Simulation summary

* amorphous InGaZnO₄ bearing 6.9 OH groups per square nanometer, surface O atom (bonded to Ga, and to Zr of the adsorbate; 0.4 Å below the adsorbate-free surface's top heavy atom) beside the adsorbed product of the step O-H* + O-Zr(NEtMe)3* → (O)2Zr(NEtMe)2* + HNEtMe (earlier: Zr(NEtMe)4 binds at O-H and loses NEtMe as HNEtMe), coverage = 0.86/nm2: r2SCAN+rVV10 (remark: one small patch, and a learned potential made the glass; the surface is metastable, as it has a lower form; the product may have lower forms) d(O–Ga) 1.79 Å, d(O–Zr_ads) 1.95 Å
* the gas-phase dissociative ionization e⁻ + GaPhCl2 → GaPhCl⁺ + Cl + 2 e⁻: CCSD(T)//ωB97X-D3(BJ) (remark: not checked against measurements) thermodynamic threshold energy at 0 K 11.27 eV
* Pca21-phase ZrO₂ with scandium on 6.25% of its cation sites, 1.56% of its O sites vacant to compensate and a further 3.12% vacant without compensation, σ = 0, Zr₃₀Sc₂O₆₁ SQS (one configuration), lowest path found for P reversal of 32 f.u., no constraint on the path: r2SCAN+rVV10 (remark: not checked against measurements; may be too high; the saddle is unconfirmed; its saddle is one of uniform reversal; a path that begins at a vacancy wasn't tried) energy barrier to polarisation reversal, ΔE_b 27.3 meV per formula unit
* m-hafnium(IV) oxide, vacancy–In complex (Vac_O–In_Hf), charge -3, on the O site with 3 Hf at 2.04 to 2.14 Å, atom: In with 4 O at 2.14 to 2.77 Å, part of the defect: DFT-r2SCAN (remark: the vacancy's electrons may be shared out unevenly) ground-state partial charge on indium from Bader analysis 0.77 e
* one H2 molecule on free-standing monolayer 1H-MoS2 with two neighbouring S vacancies in the upper face: HSE06-D3(BJ) on r2SCAN+rVV10 geometries (remark: r2SCAN+rVV10 missed its lab check on the few such cases measured; one such state, which may not be the lowest) dissociative adsorption energy E_ads,diss, referenced to the gas-phase molecule -1.13 eV
* V_O near the SiO₂/Si₀.₅Ge₀.₅(001) interface, Si₀.₅Ge₀.₅ strained to Si, 2.0 Å into the amorphous SiO2 from interface 1, total charge 0, reaction: Si-Si + HF → Si-F + H-Si: DFT-r2SCAN (remark: one path at one site in one model; an end point may not be fully relaxed; more than one step, with one saddle converged; the path dips below its end; the products have a lower arrangement; not checked against measurements) E_a,rev 1.68 eV
* intermediate complex in the gas-phase oxidative addition reaction of Mo(CO)₅ with GeH₄ yielding MoH(GeH₃)(CO)₅, singlet spin state, old bonds retained alongside the new: r2SCAN-D4//ωB97X-D3(BJ) (remark: not checked against measurements) 298 K enthalpy referenced to the isolated reactants -73.2 kJ/mol
* amorphous oxide of Ga and Zn in the atomic ratio 1:1, Zn atom (neighbours O at 1.90, 1.90, 2.10 and 2.19 Å; nearest metal Zn at 3.05 Å; 4.84 Å from the defect) at an O vacancy holding one H (charge 0; as H on metal; the missing O was bonded to 1 Ga and 3 Zn; nearest metals Zn at 1.8 Å, Zn at 1.9 Å, Ga at 1.9 Å, Ga at 2.9 Å and Zn at 3.0 Å): DFT-r2SCAN (remark: not checked against measurements; a learned potential made the glass; it may ionize in a larger cell; the isotropic part lacks core polarization; this form is never the stable one in HSE06) A_iso(⁶⁷Zn) 36.3 MHz, principal value of A(⁶⁷Zn) with the smallest magnitude 35.6 MHz, principal ⁶⁷Zn HFCC (middle in magnitude) 36.0 MHz, largest-magnitude principal value of the ⁶⁷Zn hyperfine tensor 37.5 MHz